Computed values

r2SCAN gives malayaite (CaSnSiO<sub>5</sub>) a maximum polar LO phonon wavenumber of 1005 cm⁻¹.

r2SCAN gives cubic K<sub>2</sub>Sn<sub>2</sub>O<sub>3</sub> a phonon free energy at 50 K of 40 meV atom⁻¹, a phonon free energy at 100 K of 36 meV atom⁻¹, a phonon free energy at 200 K of 18 meV atom⁻¹, a phonon free energy at 298 K of -10 meV atom⁻¹, a phonon free energy at 600 K of -136 meV atom⁻¹ and a phonon free energy at 1000 K of -362 meV atom⁻¹.

r2SCAN gives Ca<sub>4</sub>SiN<sub>4</sub> (P2<sub>1</sub>/c, #14) a formation energy relative to the convex hull of 0.0 meV atom⁻¹, a cohesive energy of the solid of 4.83 eV atom⁻¹ and a ρ<sub>calc</sub> of 3.04 g cm⁻³.

r2SCAN gives the Ga 2p core level of Nb2GaC MAX phase (P63/mmc) (reference: gallium, in space group 64) an electron binding energy with the Fermi level taken as zero of 1116.14 eV, a BE shift of -0.26 eV, an initial-state contribution to the core-level shift of -0.36 eV and a final-state contribution to the core-level shift of 0.10 eV.